Simulation summary

Crystal  System  Functional  Remark  Result
m-HfO₂  Cd_Hf, N↑ − N↓ equivalent to 1 μB at q = +1 and 0 μB at q = 0  HISS  the same atoms are lower as another defect; such values missed their lab check  vertical photoluminescence energy for electron capture at charge +1 3.98 eV
SiO₂ with an amorphous structure  reaction Si-O + CH3OH → Si-OCH3 + H-O of one molecule with one Si-O bond, at one Si–O–Si linkage of 143°, 1.62 Å breaking bond selected for a low-energy final state, target Si bonded to 4 O, leaving O to 2 Si  rev-vdW-DF2 on r2SCAN+rVV10 geometries  barely checked against measurements; a learned potential made the glass; probably about 0.2 eV too low, to judge by coupled cluster on molecules  energy of the activated complex relative to the free gas and the bare glass 0.63 eV; transition-state energy above the molecule's lowest state beside the bond 0.96 eV
surface-hydroxylated m-ZrO₂(1̄11) (4.5 OH_br/nm²)  N atom (in C9H24N3Zr; bonded to 2 C and Zr) of the adsorbed product of the step O-H* + Zr(NEtMe)4 → O-Zr(NEtMe)3* + HNEtMe, at a coverage of 0.75/nm²  PBEsol ΔSCF on r2SCAN+rVV10 geometries  not checked against measurements; the product may have lower forms  ΔBE(N 1s) vs. N bonded to 2 C and Zr in Zr(NEtMe)4(g) -0.55 eV
InGaZnO₄ quenched into the amorphous state at 3 K ps⁻¹  Ga atom (bonded to 5 O; 3.08 Å from the defect) at an O vacancy (charge 0; the missing O was bonded to 3 In and 1 Zn; nearest metals In at 1.4 Å, In at 2.0 Å, In at 2.7 Å, Zn at 2.7 Å and Ga at 3.1 Å)  r2SCAN  not checked against measurements; a learned potential made the glass; it may ionize in a larger cell; with the core hole its sign may differ  initial-state Ga 1s core-level shift (CLS) from the mean Ga binding energy in the defect-free film -0.09 eV; Ga 1s binding energy shift in the initial-state approximation, relative to the same atom without the defect -0.10 eV
clean Ru(0001)  (2,4-dimethylpentadienyl)(ethylcyclopentadienyl)ruthenium adsorbed on a full inhibitor layer of trimethoxy(propyl)silane (bound by Si(nPr)(OMe)3 → SiC6H15O3* + ½ H2; 1.9 per nm²), simulation cell cross-section 1.57 nm²  r2SCAN+rVV10  -  interatomic distance of the closest molecule–inhibitor hydrogen–hydrogen pair 2.04 angstrom; height of the precursor Ru atom above the topmost heavy atom of the undisturbed layer 1.8 angstrom; net Bader charge of the adsorbed molecule 0.01 e
single gas-phase pair of neutral Sc and Ti atoms  lowest state found, impact parameter b = 0, vs. Ecm  scalar-relativistic MP2  not checked against measurements; far from CCSD(T), as second order isn't enough  closest-approach distance at 1 eV 1.631 angstrom; closest-approach distance at 3 eV 1.551 angstrom; closest-approach distance at 10 eV 1.383 angstrom
amorphous SiOCN with 11% H (modelled as Si40O40N18C10H14)  reaction Si-N + HCl → Si-Cl + H-N of one molecule with one Si-N bond, at one 1.81 Å bond picked as typical, with the attacked Si bonded to 2 O and 2 N, and the leaving N to 3 Si at angles of 106° and 127° to the bond  r2SCAN+rVV10  this method missed its lab check on reaction energies; the glass is a bond-switching model  product-state energy with the free molecule plus empty glass as the zero of energy (negative = more stable) 0.83 eV
self-trapped-hole peroxide state (q = +2) in a-In-Ga-Zn-O with In:Ga:Zn = 1:3:6  localized within a few Å of an O site at the valence band maximum, originally coordinated by three Zn at 1.87, 1.91 and 1.92 Å  HISS  a learned potential made the glass; not checked against measurements, and a related check on crystals missed; one site in one model  (0/+2) CTL below the CBM 2.60 eV; (0/+2) CTL above the VBM 0.63 eV